DFT results

compound & space group & method & calculated VBM–CBM gap [eV] \\
\hline
Sc2Ru5Si3 & Cmc21 & r2SCAN meta-GGA & 0.00 \\
orthorhombic CsNa$_2$BS$_3$ & Pmmn & r²SCAN+rVV10 & 2.78 \\